First-principles data

Crystal, Symmetry, Case, Method, Remark, Formation energy [eV/atom]
Y3InN4, Pm-3m, -, PBE+rVV10L, -, -1.30
monoclinic S3 Se1 W2, P21/m, -, PBE+rVV10L, doubtful: it includes the strain energy of another functional's geometry, -0.80
orthorhombic As1 Mn2 P1 Pb2, Pmm2, -, DFT-PBEsol, -, -0.07
orthorhombic Cu1 Ni1 O2, Pmmm, -, DFT (LDA), doubtful: it includes the strain energy of another functional's geometry, -0.78
tetragonal Co1 Fe1 Ni1, I4mm, -, DFT-r2SCAN, -, -0.04
trigonal C4 Ge2 Si5 Sn1, P3m1, -, PET-OMat-S (machine-learned potential), -, 0.32
CdIn2GeO6, P-6m2, -, SevenNet-l3i5 (machine-learned potential), -, -1.31
monoclinic N3 Sc2 Y1, C2/m, "C2/m configuration, 50% heteroatomic pairs", DFT-PBE, -, -1.79
tetragonal Ga2 N1 P1, P-4m2, -, DFT-PBEsol, -, -0.23
PbCaZr2O6, P4/mmm, -, DFT-PBEsol, -, -2.84
trigonal Cu2 Ga1 O4 Sc1, P-3m1, -, MS2, doubtful: it includes the strain energy of another functional's geometry, -1.83
CdHgSeTe, P3m1, -, DFT-PBEsol, -, -0.28
orthorhombic Co2 Si3 Y3, Cmcm, -, DFT-PBE, -, -0.76
trigonal C4 Ge1 Si3, P3m1, -, DFT-PBE, -, -0.10
orthorhombic Ni1 Pd1 Sn2, Pmn21, -, DFT-PBEsol, -, -0.39
rhombohedral Ge5 N8 Sn1, R-3m, -, DFT (LDA), doubtful: it includes the strain energy of another functional's geometry, -0.21
orthorhombic B6 Mg2 Y1, Cmmm, -, revTPSS, doubtful: it includes the strain energy of another functional's geometry, -0.31
orthorhombic Au1 Ir1 Li1, Imma, -, BLYP, doubtful: it includes the strain energy of another functional's geometry, -0.11
rhombohedral silver aluminum ditelluride, R3m, -, rSCAN, doubtful: it includes the strain energy of another functional's geometry, -0.31
orthorhombic B2 In1 N3, Fmm2, -, r2SCAN+rVV10, -, -0.68
tetragonal As1 Ba2 O6 Ta1, P4/mmm, -, DFT-PBEsol, -, -2.53
tetragonal Bi2 S2 Te1, I41md, -, MACE-MPA-0+D3(BJ) (machine-learned potential), -, -0.15
cubic yttrium hexaboride, Pm-3m, -, SevenNet-l3i5 (machine-learned potential), -, -0.41
PbGeSSe, Amm2, -, MACE-MPA-0 (machine-learned potential), doubtful: it includes the strain energy of another functional's geometry, -0.26